HfBe in Cmcm by DFT (r2SCAN) => Hf 5d partial density of states at the Fermi level per eV per Hf atom 1.19
DyIrIn in P-62m by DFT (r2SCAN) => Dy 5d partial density of states at the Fermi level per eV per Dy atom 0.62, Ir 5d partial density of states at the Fermi level per eV per Ir atom 0.45, In 5s partial density of states at the Fermi level per eV per In atom 0.044, In 5p partial density of states at the Fermi level per eV per In atom 0.53
CsCeFeSe3 in Cmcm by r²SCAN+rVV10 => Ce 5d partial density of states at the Fermi level per eV per Ce atom 0.034, Ce 4f partial density of states at the Fermi level per eV per Ce atom 0.91, Fe 3d partial density of states at the Fermi level per eV per Fe atom 0.16, Se 4p partial density of states at the Fermi level per eV per Se atom 0.012
Zr2IrZn in P2_1/m by DFT (r2SCAN) => Zr 4d partial density of states at the Fermi level per eV per Zr atom 0.55, Ir 5d partial density of states at the Fermi level per eV per Ir atom 0.17, Zn 3d partial density of states at the Fermi level per eV per Zn atom 0.013
ScRuSb2 in P4/nmm by DFT (r2SCAN) => Sc 3d partial density of states at the Fermi level per eV per Sc atom 0.46, Ru 4d partial density of states at the Fermi level per eV per Ru atom 0.38, Sb 5s partial density of states at the Fermi level per eV per Sb atom 0.025, Sb 5p partial density of states at the Fermi level per eV per Sb atom 0.24
LaPd4In2Ga in R-3m by DFT (r2SCAN) => Ga 4p partial density of states at the Fermi level per eV per Ga atom 0.33
Zr3Pt3ZnIn2 in Amm2 by DFT (r2SCAN) => Zr 4d partial density of states at the Fermi level per eV per Zr atom 0.44, Pt 5d partial density of states at the Fermi level per eV per Pt atom 0.13, Zn 3d partial density of states at the Fermi level per eV per Zn atom 0.005, In 5s partial density of states at the Fermi level per eV per In atom 0.018, In 5p partial density of states at the Fermi level per eV per In atom 0.30
MnPt5 in Cmmm by DFT (r2SCAN) => Mn 3d partial density of states at the Fermi level per eV per Mn atom 0.16, Pt 5d partial density of states at the Fermi level per eV per Pt atom 0.82
GaBi in Fm-3m by r²SCAN+rVV10 => Ga 4s partial density of states at the Fermi level per eV per Ga atom 0.10, Ga 4p partial density of states at the Fermi level per eV per Ga atom 0.31, Bi 6s partial density of states at the Fermi level per eV per Bi atom 0.033, Bi 6p partial density of states at the Fermi level per eV per Bi atom 0.60
YHfPt4Ga2 in P-6m2 by DFT (r2SCAN) => Y 4d partial density of states at the Fermi level per eV per Y atom 0.45, Hf 5d partial density of states at the Fermi level per eV per Hf atom 0.64, Pt 5d partial density of states at the Fermi level per eV per Pt atom 0.16, Ga 4s partial density of states at the Fermi level per eV per Ga atom 0.032, Ga 4p partial density of states at the Fermi level per eV per Ga atom 0.56
U3Cu2Sb3 in P6_3/mmc by DFT (r2SCAN) => U 6d partial density of states at the Fermi level per eV per U atom 0.26, U 5f partial density of states at the Fermi level per eV per U atom 0.55, Cu 3d partial density of states at the Fermi level per eV per Cu atom 0.049, Sb 5s partial density of states at the Fermi level per eV per Sb atom 0.003, Sb 5p partial density of states at the Fermi level per eV per Sb atom 0.063
Mg2Ni3Ge2 in Pmma by DFT (r2SCAN) => Ni 3d partial density of states at the Fermi level per eV per Ni atom 0.51, Ge 4s partial density of states at the Fermi level per eV per Ge atom 0.033, Ge 4p partial density of states at the Fermi level per eV per Ge atom 0.44